* clean Mo(110) surface after addition of 4.8 Cl/nm², recoil ejection of MoCl2 from the surface, kick along the outward normal to the group MoCl2 as a whole with ligands that it shared with its neighbours, which has 10 Mo-Mo and 4 Cl-Mo bonds to the surface and whose Mo lies 1.82 Å below the highest atom, 0.84 nm² cell at 0 K: PBEsol on r2SCAN geometries (remark: the same calculation in r2SCAN missed its lab check on differences between elements' cohesive energies) frozen-atom removal energy (to take neutral MoCl2 far away with every atom frozen) 11.65 eV
* substitutional Pd at the Ir site 4.4 Å below the Al/Ir-terminated IrAl(110) surface: rev-vdW-DF2 (remark: this method missed its lab check on pure metals) substitution energy (Pd taken from solid Pd, Ir returned to solid Ir) 0.37 eV
* wurtzite zinc(II) oxide, iridium-for-zinc substitution, charge 0, spin 3/2, about C3v symmetry, nucleus: Zn with 4 O at 1.96 to 1.98 Å, 3.26 Å from the atom with the most spin, mean of 6 alike: r2SCAN on HSE06 geometries quadrupole coupling eQVzz/h of ⁶⁷Zn -3.12 MHz, net spin on the atom (in its Voronoi cell) 0.009 electrons
* an extra Ag atom in amorphous Si3N4, charge +1, mean over cells: DD-PBE0 on r2SCAN geometries (remark: not checked against measurements; a learned potential made the glass; a lower path may be missing; the guest binds to a flaw of the glass in some cells) barrier to migrate 10 Å from its lowest site 3.53 eV
* α-cristobalite SiO$_2$(101) with 4.9 single Si-OH groups per nm², etch step (*O)3SiF + HF(g) + NH3(g) → (*O)2SiF2 + *OH + NH3(g) (HF breaking the Si-O back bond, with NH3 as the proton's relay), surface unit cell of 1.63 nm²: rev-vdW-DF2//r2SCAN+rVV10 (remark: r2SCAN+rVV10 missed its lab check on barriers; a better way to the gas may need less) overall barrier (largest rise from any state to a later one, desorption included) 1.82 eV
* H at an interstitial site in amorphous In-Sn-Zn oxide (In:Sn:Zn = 4:1:1 at. ratio), site-averaged: DD-PBE0 + transition-state theory with r2SCAN prefactors (remark: a learned potential made the glass; not checked against measurements; in r2SCAN it would probably ionise first at some sites; a larger cell would probably lower r2SCAN's barrier at some sites) log10 of the lowest-barrier hop's rate per second (charge -1, H moves among the metals, at 100 °C) 3.4, log10 of the lowest-barrier hop's rate per second (charge -1, H moves among the metals, at 250 °C) 6.2, log10 of the lowest-barrier hop's rate per second (charge -1, H moves among the metals, at 400 °C) 7.8
* cristobalite-like GeSe2 (space group I-42d), Pt on Ge's site, with the pure elements as reservoirs: HSE06 (remark: a lower state may be missing; a hybrid suits this metal reservoir poorly; not checked against measurements) formation energy with Fermi level at valence band top (charge +1) 1.65 eV, formation energy with Fermi level at valence band top (charge 0) 1.82 eV
* gas-phase dissociative electron attachment e⁻ + SiMe3(StBu) → SiMe2(StBu) + CH3⁻: CCSD(T)//ωB97X-D3(BJ) (remark: not checked against measurements) thermochemical threshold energy at 0 K 3.76 eV
* amorphous In-Zn oxide (In:Zn = 5:1), O atom (bonded to 4 In; 3.99 Å from the defect) at an O vacancy (charge +2; the missing O was bonded to 4 In; nearest metals In at 2.4 Å, In at 2.4 Å, In at 2.5 Å, In at 2.6 Å and Zn at 3.7 Å): LAK on r2SCAN geometries (remark: such values missed their lab check; a learned potential made the glass) quadrupole coupling C_Q of ¹⁷O 2.53 MHz
* amorphous phase of In-Ga-Zn-O with 1:3:2 cation stoichiometry, Zn atom (bonded to 2 O and 1 H; to 3 O without the defect; 1.51 Å from the defect) at an O vacancy with one H 2.1 Å away (charge -1; as H on metal; the missing O was bonded to 1 In, 1 Ga and 1 Zn; the metals nearest to the vacant site are Zn at 1.5 Å, Ga at 1.6 Å, In at 2.4 Å, Ga at 3.1 Å and Zn at 3.3 Å): r²SCAN (remark: not checked against measurements; a learned potential made the glass; the structure isn't a minimum in HSE06; metals trap two of the electrons, and in HSE06 such forms are almost never as stable as charge +1; without the cell's charged background, about 0.2 eV higher per unit of positive charge; with the core hole its sign may differ) initial-state Zn 1s binding-energy shift (relative to its element's mean in the defect-free film) 1.03 eV, initial-state Zn 1s binding-energy shift (relative to the same atom without the defect) 0.37 eV
* bare tetragonal SrTiO3(001), SrO-ended, ordered monolayer of the sulfonic acid C18H38O3S (R-SO3H → RSO3* + H*, R = octadecyl, H* on a surface anion): optB88-vdW on rev-vdW-DF2 geometries (remark: this kind of calculation missed its lab check) packing density with the lowest energy per molecule (out of 2.2, 3.3 and 4.95) 2.20 molecules/nm²
* amorphous In-Ga mixed oxide with a molar In-to-Ga ratio of 1:2, O atom (bonded to 3 Ga; 3.86 Å from the defect) at an O vacancy (charge +2; the missing O was bonded to 1 In and 2 Ga; nearest metals In at 2.1 Å, Ga at 2.2 Å, Ga at 2.4 Å, Ga at 3.0 Å and Ga at 3.7 Å): HSE06 on r2SCAN geometries (remark: such values missed their lab check; a learned potential made the glass; includes a lasting rearrangement of the glass) quadrupole coupling C_Q of ¹⁷O 5.85 MHz